First-principles data

ordered In1.5Ga0.5F3 (Fmmm) | DFT-r2SCAN | hole effective mass along a 0.30 m0 | b-axis hole mass mh,b 0.90 m0
Ga5P3Te3 (Pmm2) | r2SCAN+rVV10 | single-crystal elastic constant C11 121 GPa | single-crystal elastic constant C12 17.9 GPa | single-crystal elastic constant C13 41.1 GPa | single-crystal elastic constant C22 112 GPa | single-crystal elastic constant C23 41.9 GPa | single-crystal elastic constant C33 96.5 GPa
Ti6Ga2Al (P-62m) | DFT-r2SCAN | largest sphere-integrated spin magnetic moment 0.71 Bohr magnetons
Sr2VWO6 (C2/m) | r2SCAN+U | Pugh's ductility index (B/G) 2.08 | longitudinal sound velocity vL 6.45 km s⁻¹ | transverse elastic wave velocity vt 3.49 km s⁻¹ | mean acoustic wave velocity 3.89 km s⁻¹ | Debye temperature 502 K | minimum lattice contribution to the thermal conductivity 1.4 W/(m·K)